Q: What does HSE06 on r²SCAN geometries give for a Ga atom (with a share of the trapped electrons; neighbours O at 1.88, 1.90 and 1.93 Å; nearest metal In at 2.69 Å; 1.7 Å from the defect) at an O vacancy holding one H (charge -1; as H on metal; the missing O was bonded to 1 In and 2 Ga; nearest metals Ga at 1.7 Å, Ga at 1.9 Å, In at 2.0 Å, In at 3.2 Å and Ga at 3.2 Å) in a-InGaO (In:Ga = 3:1) (remark: such values missed their lab check; a learned potential made the glass; it may ionize in a larger cell; metals trap two of the electrons, and in HSE06 such forms are almost never as stable as charge +1)?
A: The ⁷¹Ga quadrupole coupling C_Q (eQV_zz/h) is -22.6 MHz and the electric-field-gradient (EFG) asymmetry η is 0.40.

Q: What does LAK on r²SCAN geometries give for a Ga atom (bonded to 5 O; to 4 O without the defect; 3.12 Å from the defect) at an O vacancy holding two H (charge +2; as one H on metal and a hydroxyl; the missing O was bonded to 2 In, 1 Ga and 1 Zn; nearest metals In at 2.0 Å, In at 2.2 Å, Ga at 2.2 Å, Zn at 2.9 Å and Ga at 3.4 Å) in amorphous In-Ga-Zn oxide (In:Ga:Zn = 3:1:2) (remark: such values missed their lab check; a learned potential made the glass)?
A: The ⁷¹Ga quadrupole coupling C_Q (eQV_zz/h) is 24.1 MHz.

Q: What does r2SCAN give for a Ga atom (bonded to 4 O at 1.81 to 1.89 Å) in amorphous 2:1:2 indium-gallium-zinc oxide (quenched, defect-free, sample ID 1) (remark: such values missed their lab check; a learned potential made the glass)?
A: The ⁷¹Ga quadrupole coupling C_Q (eQV_zz/h) is 12.5 MHz and the electric-field-gradient (EFG) asymmetry η is 0.56.

Task: estimate the r2SCAN result for a Ga atom (bonded to 4 O at 1.82 to 1.92 Å) in amorphous In-Ga-Zn oxide (In:Ga:Zn = 2:1:1) (defect-free, quenched sample 2) (remark: such values missed their lab check; a learned potential made the glass; the sign means little, as η is near 1).
Answer: ⁷¹Ga quadrupole coupling C_Q (eQV_zz/h) 19.7 MHz and electric-field-gradient (EFG) asymmetry η 0.93

Task: estimate the LAK on r²SCAN geometries result for a Ga atom (bonded to 4 O at 1.84 to 1.89 Å) (the lower in coupling of 2 such) in amorphous 1:4:1 indium-gallium-zinc oxide (quenched, defect-free, sample ID 2) (remark: such values missed their lab check; a learned potential made the glass).
Answer: ⁷¹Ga quadrupole coupling C_Q (eQV_zz/h) -17.6 MHz

Q: What does LAK on r²SCAN geometries give for a Ga atom (bonded to 4 O; 3.69 Å from the defect) at an O vacancy (charge +2; the missing O was bonded to 2 Ga and 2 Zn; nearest metals Zn at 1.8 Å, Zn at 2.5 Å, Ga at 2.5 Å, Ga at 2.6 Å and Zn at 3.5 Å) in low-density a-InGaZnO4 model with ρ = 5.24 g·cm⁻³ (remark: such values missed their lab check; a learned potential made the glass; includes a lasting rearrangement of the glass; the sign means little, as η is near 1)?
A: The ⁷¹Ga quadrupole coupling C_Q (eQV_zz/h) is 15.1 MHz.

Q: What does HSE06 on r²SCAN geometries give for a Ga atom (with a share of the trapped electrons; neighbours O at 1.85, 1.87 and 1.93 Å; nearest metal In at 2.70 Å; 1.64 Å from the defect) at an O vacancy (charge 0; the missing O was bonded to 2 In, 1 Ga and 1 Zn; nearest metals Ga at 1.6 Å, In at 1.8 Å, Zn at 2.3 Å, In at 2.7 Å and In at 3.5 Å) in amorphous 5:1:6 indium-gallium-zinc oxide (remark: such values missed their lab check; a learned potential made the glass; the sign means little, as η is near 1)?
A: The ⁷¹Ga quadrupole coupling C_Q (eQV_zz/h) is 15.0 MHz and the electric-field-gradient (EFG) asymmetry η is 0.91.

Q: What does HSE06 on r²SCAN geometries give for a Ga atom (bonded to 4 O at 1.82 to 1.87 Å) in amorphous 4:2:3 indium-gallium-zinc oxide (quenched, defect-free, sample ID 5) (remark: such values missed their lab check; a learned potential made the glass)?
A: The ⁷¹Ga quadrupole coupling C_Q (eQV_zz/h) is 13.5 MHz.

Q: What does r2SCAN give for a Ga atom (bonded to 5 O at 1.88 to 2.10 Å) in amorphous 2:2:1 indium-gallium-zinc oxide (quenched, defect-free, sample ID 2) (remark: such values missed their lab check; a learned potential made the glass)?
A: The ⁷¹Ga quadrupole coupling C_Q (eQV_zz/h) is 13.5 MHz and the electric-field-gradient (EFG) asymmetry η is 0.82.

Q: What does r2SCAN give for a Ga atom (bonded to 4 O at 1.82 to 1.88 Å) (the 3rd highest in coupling of 3 such) in a-InGaO (In:Ga = 1:5) (quenched, defect-free, sample ID 1) (remark: such values missed their lab check; a learned potential made the glass)?
A: The ⁷¹Ga quadrupole coupling C_Q (eQV_zz/h) is -20.0 MHz and the electric-field-gradient (EFG) asymmetry η is 0.40.

Task: estimate the LAK on r²SCAN geometries result for a Ga atom (bonded to 4 O; 2.59 Å from the defect) at interstitial H (charge -1; as H on metal; nearest metals Zn at 1.6 Å, Ga at 2.6 Å, Zn at 2.6 Å, Zn at 3.0 Å and Ga at 3.1 Å) in a-GaZnO (Ga:Zn = 1:1) (remark: such values missed their lab check; a learned potential made the glass; usually not the lowest form at this charge; the sign means little, as η is near 1).
Answer: ⁷¹Ga quadrupole coupling C_Q (eQV_zz/h) -10.6 MHz

Q: What does LAK on r²SCAN geometries give for a Ga atom (neighbours O at 1.86, 1.90, 1.97 and 2.03 Å; H at 1.67 Å; nearest metal Zn at 2.94 Å; 1.67 Å from the defect) at an O vacancy holding two H (charge +2; as one H on metal and a hydroxyl; the missing O was bonded to 3 In and 1 Ga; nearest metals Ga at 1.7 Å, In at 2.3 Å, In at 2.6 Å, In at 2.9 Å and In at 3.3 Å) in amorphous 3:1:1 indium-gallium-zinc oxide (remark: such values missed their lab check; a learned potential made the glass)?
A: The ⁷¹Ga quadrupole coupling C_Q (eQV_zz/h) is -8.1 MHz and the electric-field-gradient (EFG) asymmetry η is 0.21.